DFT results

crystal, space group, system, theory, remark, result
WMoS2Se2, P-6m2, "neutral Se interstitial, 24-atom cell, from the pure elements", PET-OMat-S+D3(BJ) (machine-learned potential), -, formation enthalpy 3.37 eV
β-brass (CuZn), -, "(110) surface, slab thickness = 10.3 Å", PBE+D3(BJ), -, work function Φ 4.65 eV
VTaO4, I41md, -, LAK, doubtful: it includes the strain energy of another functional's geometry, enthalpy of formation -3.07 eV atom⁻¹
Janus PtSSe, "P3m1, #156", "2D slab, 4L", optB88-vdW, doubtful, density of states N(E) averaged over approximately EF ± 0.2 eV 0.145 states/eV per atom
bcc Au, -, "Hf(Au) center, substituted fraction x = 1/32", PBEsol, -, cell parameter a 3.266 Å; average distance from the dopant site to its 8 nearest neighbors 2.835 Å; atomic volume change ΔΩ/Ω0 0.386 %
SnCO4, I-4, "(100) surface, 4.8 Å film", HSE06@PBE, -, calculated band gap 3.70 eV
rock-salt YAs, -, "neutral Y(i) center, cell size N_atoms = 32", LDA, -, density of states N(E) averaged over approximately EF ± 0.4 eV 0.214 states/eV per atom
Co3RuSi8, "Pm-3m, #221", -, PBE, -, mass per unit volume 5.180 g/cc; ⟨dNN⟩ 2.340 Å; cell parameter a 5.441 Å; average distance d_avg from Co to the 8 nearest atoms 2.332 Å
W3Mo2, "C2/m, #12", "(100) surface, slab thickness = 6.5 Å", PBE, -, surface energy σ 3.52 J/m²
KCuH3, "I4/mcm, #140", "neutral C(i) center, cell size N_atoms = 30", HSE06, -, calculated energy separation between the highest filled and lowest empty states 0.723 eV
WSeTe, P-3m1, "sheet, 1 layer", HSE06@PBE, doubtful, ionisation energy 5.44 eV
HfTa2C3, "I4/mmm, #139", -, PBEsol, -, enthalpy of formation -0.80 eV atom⁻¹